1. (2×2)-O/Ru(0001) (0.25 ML, hcp hollow), Sn atom (bonded to 4 N, and to 2 Ru of the surface) of intact adsorbed Sn(NMe2)4, coverage = 0.99/nm2: r2SCAN ΔSCF on r2SCAN+rVV10 geometries (remark: not checked against measurements; at best metastable, as a reacted form is lower; a bond of the surface opens) core-level Sn 3d5/2 binding-energy shift (relative to Sn bonded to 4 N in gaseous Sn(NMe2)4, after adding the adsorbate-free surface's work function) -1.20 eV, initial-state part of the Sn 3d5/2 shift (relative to Sn bonded to 4 N in gaseous Sn(NMe2)4, after adding the adsorbate-free surface's work function) 1.15 eV, final-state (screening) part of the Sn 3d5/2 shift (relative to Sn bonded to 4 N in gaseous Sn(NMe2)4, after adding the adsorbate-free surface's work function) -2.35 eV
2. α-cristobalite SiO2(101) with 4.9 single silanols per nm², Sn atom (bonded to 4 Cl, and to O of the surface) of intact adsorbed SnCl4, coverage 0.61 per nm²: r2SCAN ΔSCF on r2SCAN+rVV10 geometries (remark: not checked against measurements) ΔEB(Sn 3d5/2) relative to Sn bound to 4 Cl in SnCl4(g) -1.04 eV, Sn 3d5/2 binding-energy shift excluding final-state relaxation, relative to Sn coordinated to 4 Cl in gaseous SnCl4 -0.38 eV, final-state component ΔE_final of the Sn 3d5/2 shift from Sn bonded to 4 Cl in SnCl4 gas -0.66 eV